First-principles data

DFT (LDA) run on AuLa (space group Pnma, #62) finished: R(58.4 nm) from TDDFT = 6.5 %, R(30.4 nm) from TDDFT = 1.11 %, attenuation length at a wavelength of 58.4 nm from time-dependent DFT = 8.5 nm, attenuation length at a wavelength of 30.4 nm from time-dependent DFT = 19.4 nm
DFT (LDA) run on elpasolite ScLiK2F6 finished: R(58.4 nm) from TDDFT = 3.9 %, R(30.4 nm) from TDDFT = 2.29 %, attenuation length at a wavelength of 58.4 nm from time-dependent DFT = 12.1 nm, attenuation length at a wavelength of 30.4 nm from time-dependent DFT = 9.6 nm
DFT (LDA) run on CaSiN2 (space group I-42d) finished: R(58.4 nm) from TDDFT = 6.7 %, R(30.4 nm) from TDDFT = 2.2 %, attenuation length at a wavelength of 58.4 nm from time-dependent DFT = 12.3 nm, attenuation length at a wavelength of 30.4 nm from time-dependent DFT = 17.4 nm
DFT (LDA) run on GeAs (space group P3m1, #156) finished: R(58.4 nm) from TDDFT = 4.2 %, R(30.4 nm) from TDDFT = 0.12 %, attenuation length at a wavelength of 58.4 nm from time-dependent DFT = 65.5 nm, attenuation length at a wavelength of 30.4 nm from time-dependent DFT = 63.7 nm
DFT (r2SCAN) run on RhCuRb2Cl6 (space group Fm-3m, #225) finished: R(58.4 nm) from TDDFT = 12.8 %, R(30.4 nm) from TDDFT = 0.66 %, attenuation length at a wavelength of 58.4 nm from time-dependent DFT = 7.9 nm, attenuation length at a wavelength of 30.4 nm from time-dependent DFT = 44.3 nm